Simulation summary

## antiperovskite InTi3N, Zr on the Ti site, x_Zr = 4.17%
DFT (LDA) results
computed gap between filled and empty levels: 0.000 eV

## Ga8N3P3Sb2 [#6]
r²SCAN+SOC results
computed gap between filled and empty levels: 0.000 eV

## scheelite-type SrMoO4 [I41/a], K substituting for Sr, 1 in 8
DD-r²SCANH results
computed gap between filled and empty levels: 0.000 eV
net spin moment of the cell: 1 μB
largest spin moment on one atom: 0.128 μB

## IrRb3O4 [#139]
HISS results
computed gap between filled and empty levels: 2.343 eV
largest spin moment on one atom: 0.841 μB

## V2O5 [P-1], Re substituting for V (5-fold site), 1 in 8
hybrid DFT (HSE06) results
computed gap between filled and empty levels: 1.145 eV
net spin moment of the cell: 2 μB

## ordered InP0.5As0.25Sb0.25 [#25], O on the P site (site 3 of 3), site fraction 1/8
hybrid DFT (HSE06) results
computed gap between filled and empty levels: 0.000 eV

## ordered Zr0.5Ti0.5SiSe [#99], neutral Se interstitial, 48-atom host supercell
hybrid DFT (HSE06) results
computed gap between filled and empty levels: 0.000 eV

## CdHg2STe2 [Imm2], Au substituting for Hg (next to 4 Te), 1 in 10
hybrid DFT (HSE06) results
computed gap between filled and empty levels: 0.000 eV